Compound	lab value	Method	Compression modulus [GPa]
Ge-III	bulk modulus 76 GPa (Ge-III, st12, pressure derivative fixed at 5, compression)	GFN1-xTB (tight binding)	59